{"compound": "Hf(NEt2)4 adsorbed on bare Ru(0001)", "system": "coverage 0.63 per nm², intact", "method": "r2SCAN+rVV10", "remark": "this method missed its lab check", "E_ad (negative values indicate attraction to the surface) [eV]": -3.35}
{"compound": "adsorbate-free Cu(111)", "system": "reaction MoCl4* → MoCl3* + Cl* (further dissociation; following MoCl5 → MoCl4* + Cl*; the grafted Mo is bonded to three Cu of the surface), 0.88 nm² cell", "method": "r2SCAN+rVV10", "remark": "not checked against measurements; a lower path may exist; the saddle may be that of another motion", "forward reaction barrier, E_a,fwd [eV]": 0.54, "activation energy for the back reaction [eV]": 0.00}
{"compound": "hcp Ru(0001) / Pmmn Cu3Al(100) junction", "system": "listed from the bottom up, matched at 4:1 surface cells, strained by up to 2.6%, close-packed rows parallel", "method": "DFT-PBEsol", "remark": "the same calculation in r2SCAN missed its lab check; an idealized interface", "W_adh, Cu3Al on Ru [J m⁻²]": 4.18}
{"compound": "β-silicon nitride", "space_group": "P63/m, No. 176", "system": "O interstitial complexed with C substituting for Si (O_i–C_Si), charge -2, C1 symmetry", "method": "PBEsol at r2SCAN's lattice", "remark": "further local modes may be missing", "bond length r(O–C) in the defect centre [Å]": 1.230}